compound & symmetry & system & functional & remark & result \\
\hline
Bi$_4$Pb$_4$Sr$_3$BaS$_2$ & Amm2, #38 & on the lattice of BaSr3Ca4Bi4S2 & PBEsol & - & calculated band gap 0.00 eV \\
MnMgRb$_2$F$_6$ & P4/mmm, #123 & +0.5% biaxial strain in the (001) plane & PBEsol & not the ground state & net magnetic moment 0.50 μB per atom \\
AuNi$_3$C & Pm$\bar{3}$m, #221 & - & RPA@PBEsol & doubtful: it includes the strain energy of another functional's geometry & formation energy 0.10 eV per atom \\
Rb2Ag2HfTe4 & C2/m & - & PET-OMat-S (machine-learned potential) & - & formation energy -0.71 eV per atom \\